{"compound": "CsRh4Pd6Zn4As4", "space_group": "I4/mmm", "method": "r²SCAN+rVV10", "bulk modulus [GPa]": 97}
{"compound": "Zr5Ge3", "space_group": "P63/mcm", "method": "DFT (r2SCAN)", "density [g/cm³]": 7.05, "energy above competing phases [meV/atom]": -13, "cohesive energy [eV/atom]": 5.89, "states at Fermi level [per eV per atom]": 0.42, "observed": "density 7.29 g/cm³ (Mn5Si3 type, x-ray density)"}
{"compound": "LiAs3O8", "space_group": "P21/c", "method": "r²SCAN+rVV10", "density [g/cm³]": 5.49, "energy above competing phases [meV/atom]": 22, "cohesive energy [eV/atom]": 4.25}
{"compound": "ScPdSn", "space_group": "F-43m", "method": "DFT (LDA)", "net moment [μB/atom]": 0.00}
{"compound": "Bi3PtGe2O11", "space_group": "P222", "method": "DFT (r2SCAN)", "volume [Å³/atom]": 11.7}
{"compound": "Mo3N4", "space_group": "P63/m", "method": "DFT (r2SCAN)", "net moment [μB/atom]": 0.00}
{"compound": "SrCa(CO3)2", "space_group": "Pmc21", "method": "DFT (r2SCAN)", "net moment [μB/atom]": 0.00}
{"compound": "Cd3BeTe4", "space_group": "P-43m", "method": "hybrid DFT (HSE06)", "computed least direct gap [eV]": 2.09, "computed band gap with spin-orbit coupling [eV]": 1.79}